First-principles data

CH2CHCH2O* → CH2CHCH2* + O* on Ni(111)
functional: harmonic transition-state theory on r2SCAN+rVV10//rev-vdW-DF2
remark: the same calculation in rev-vdW-DF2 missed its lab check on barriers
log10 of the forward rate constant in s⁻¹ (200 °C): 6.6
log10 of the forward rate constant in s⁻¹ (300 °C): 7.8
log10 of the forward rate constant in s⁻¹ (400 °C): 8.6
log10 of the backward rate constant in s⁻¹ (300 °C, per site at unit coverages): 1.7

bare monoclinic ZrO2(-111), reaction Ti(NMe2)4 → Ti(NMe2)3* + NMe2* (dissociative adsorption), calculated in a cell of 1.33 square nanometers
functional: r2SCAN+rVV10
change in the cell's outward dipole (with the products adsorbed, from the surface before the step): 0.75 e Å

lone Co ad-atom directly on NiAl(110), with no layer in between
functional: transition-state theory on rev-vdW-DF2 with r2SCAN+rVV10's prefactor
remark: the same calculation in r2SCAN+rVV10 missed its lab check on barriers
rate per path of hopping in the easiest direction (25 °C): 23000 s⁻¹
rate per path of hopping in the easiest direction (100 °C): 990000 s⁻¹
rate per path of hopping in the easiest direction (250 °C): 7.4e+07 s⁻¹
rate per path of hopping in the easiest direction (400 °C): 8.1e+08 s⁻¹

h-BN in P6_3/mmc, N-on-B antisite adjacent to a C atom occupying a B lattice site (N_B–C_B), using measured cell parameters, net charge -1
functional: DFT-r2SCAN
remark: such values missed their lab check
initial-state N 1s binding-energy shift from the perfect crystal (one atom 1.2 Å from the defect's centre): -1.90 eV
initial-state N 1s binding-energy shift from the perfect crystal (one atom 1.5 Å from the defect's centre): -1.21 eV
initial-state N 1s binding-energy shift from the perfect crystal (one atom 1.8 Å from the defect's centre): -0.47 eV
initial-state N 1s binding-energy shift from the perfect crystal (one atom 1.9 Å from the defect's centre): 0.13 eV
initial-state N 1s binding-energy shift from the perfect crystal (one atom 2.5 Å from the defect's centre): -0.59 eV
initial-state N 1s binding-energy shift from the perfect crystal (one atom 2.8 Å from the defect's centre): 0.09 eV

amorphous Ga-Zn oxide (Ga:Zn = 1:5), O atom (bonded to 4 Zn at 1.87 to 2.08 Å), defect-free, quenched sample 4
functional: r2SCAN with semicore states
remark: such values missed their lab check; a learned potential made the glass; the sign means little, as η is near 1
quadrupole coupling C_Q of ¹⁷O: -2.27 MHz

V3Si in Pm-3n, randomly placed V vacancies, 6.2 per 100 lattice sites, or 8% of the V sites, begun with parallel moments
functional: r2SCAN on PBEsol geometries
remark: some moments ended antiparallel, which may not be the lowest order; this functional tends to overestimate metals' moments
mean size of an atom's magnetic moment: 0.05 μB
largest size of an atom's magnetic moment: 1.27 μB

Ge, substitutional N dopant adjacent to a substitutional B dopant (N_Ge–B_Ge), at the measured lattice, charge 0, C3v symmetry, local vibrational mode: the highest of 3, 2-fold degenerate
functional: RPBE
harmonic wavenumber (64-site cell, one k-point): 640 cm-1

indium zinc oxide (amorphous, 5 In per 1 Zn), In atom (bonded to 5 O; 3.15 Å from the defect) at an O vacancy with one H 3.7 Å away (charge -1; as H on metal; the missing O was bonded to 3 In; the metals nearest to the vacant site are In at 1.9 Å, In at 2.0 Å, In at 2.4 Å, In at 2.7 Å and Zn at 4.0 Å)
functional: LAK on r2SCAN geometries
remark: such values missed their lab check, which had only other elements; a learned potential made the glass; the structure isn't a minimum in HSE06; it may ionize in a larger cell; metals trap two of the electrons, and in HSE06 such forms are almost never as stable as charge +1
quadrupole coupling C_Q of ¹¹⁵In: 309 MHz